Calculated properties

SrW2Se6 (C2/m) by DFT-LDA (remark: doubtful) -> mean electron effective mass 0.34 m_e
C22H24S2 (P-1), at 3 GPa by optB88-vdW -> mean electron effective mass 4.07 m_e
GeSe3Tl2 (P-1), under biaxial strain of -0.75% in the (001) plane by r2SCAN meta-GGA -> mean electron effective mass 0.42 m_e
carbon diselenide (P42/mnm) by rVV10 (remark: doubtful) -> mean electron effective mass 0.82 m_e
Cd2Li2RbTe4Tl (C222) by r2SCAN meta-GGA -> mean electron effective mass 0.42 m_e
AsCa2Cs2P (P4mm) by r2SCAN meta-GGA -> mean electron effective mass 0.55 m_e
tin disulfide (Fd-3m), under an applied pressure of 2 GPa by DFT (PBEsol) -> mean electron effective mass 0.36 m_e
C4Cl6 (C2/m) by r2SCAN meta-GGA -> mean electron effective mass 1.75 m_e